Computed values

Crystal & Space group & Theory & Width of the hyperbolic energy window [eV] & Chroma C* & CIELAB L* & a* (CIE 1976 L*a*b*) & CIE b* & Smallest principal plasma frequency ħω_p [eV] \\
\hline
NaTi2NbS6 & P-31m, #162 & r2SCAN+rVV10 & 0.52 & 27 & 63 & 11 & 25 & 0.65 \\
ThSbTe & P4/nmm & DFT-r2SCAN & 0.81 & 9 & 65 & -2 & -9 & 1.17 \\
MgPdGa & P63/mmc, #194 & DFT-r2SCAN & 0.00 & 17 & 85 & 10 & 13 & 6.80 \\
NaGeTe & P4/nmm, #129 & DFT-r2SCAN & 0.22 & 5 & 76 & 1 & -5 & 0.91 \\
BaPt2Ge2 & P4/nmm, #129 & r2SCAN+rVV10 & 0.00 & 10 & 79 & 1 & 10 & 2.77 \\
Y4PdTe4 & P-43m, #215 & DFT-r2SCAN & 0.00 & 25 & 51 & 25 & 1 & 4.78 \\
Pd2SnTe3Se3 & R3, #146 & r2SCAN+rVV10 & 0.00 & 3 & 87 & -2 & 3 & 2.50 \\
CaGaGe & P-6m2 & DFT-r2SCAN & 0.11 & 15 & 66 & -1 & -14 & 3.63 \\